Calculated properties

Ni3SeO6 (space group P21/c) | PBE+U | calculated k-mesh bandgap (can be wider than the actual bandgap, values under 0.1 eV given as 0): 1.49 eV
VInCa2O5 (space group Ima2) | PBE+U | calculated k-mesh bandgap (can be wider than the actual bandgap, values under 0.1 eV given as 0): 0.42 eV
Ga9Co3Dy2 (space group Cmcm) | GGA-PBE (remark: 4f levels left out) | calculated k-mesh bandgap (can be wider than the actual bandgap, values under 0.1 eV given as 0): 0.00 eV
Fe2Ca5Sb6 (space group Pbam) | GGA-PBE | calculated k-mesh bandgap (can be wider than the actual bandgap, values under 0.1 eV given as 0): 0.00 eV
Mn4MgO5 (space group P3m1) | r²SCAN | calculated k-mesh bandgap (can be wider than the actual bandgap, values under 0.1 eV given as 0): 0.00 eV
MnTl4F7 (space group I-4m2) | PBE+U | calculated k-mesh bandgap (can be wider than the actual bandgap, values under 0.1 eV given as 0): 1.71 eV
V2ErNa3O8 (space group P21/c) | r²SCAN (remark: 4f levels left out) | calculated k-mesh bandgap (can be wider than the actual bandgap, values under 0.1 eV given as 0): 3.74 eV
Fe4YSi (space group P6/mmm) | GGA-PBE | calculated k-mesh bandgap (can be wider than the actual bandgap, values under 0.1 eV given as 0): 0.00 eV
EuPt3As (space group P4/nmm) | PBE+U | calculated k-mesh bandgap (can be wider than the actual bandgap, values under 0.1 eV given as 0): 0.00 eV
Mn2Sr3O5F2 (space group I4/mmm) | PBE+U | calculated k-mesh bandgap (can be wider than the actual bandgap, values under 0.1 eV given as 0): 1.66 eV
Ag4FeO3 (space group Cc) | PBE+U | calculated k-mesh bandgap (can be wider than the actual bandgap, values under 0.1 eV given as 0): 0.32 eV
MnRb2CsF6 (space group P-1) | r²SCAN | calculated k-mesh bandgap (can be wider than the actual bandgap, values under 0.1 eV given as 0): 0.98 eV
Lu6V6Cu16Al (space group I4/mmm) | GGA-PBE | calculated k-mesh bandgap (can be wider than the actual bandgap, values under 0.1 eV given as 0): 0.00 eV
W8Cr2Re5 (space group P42/mnm) | GGA-PBE | calculated k-mesh bandgap (can be wider than the actual bandgap, values under 0.1 eV given as 0): 0.00 eV
Co3Ca3Sb4 (space group I-42d) | GGA-PBE | calculated k-mesh bandgap (can be wider than the actual bandgap, values under 0.1 eV given as 0): 0.00 eV
NaNiSiO4 (space group P212121) | PBE+U | calculated k-mesh bandgap (can be wider than the actual bandgap, values under 0.1 eV given as 0): 1.76 eV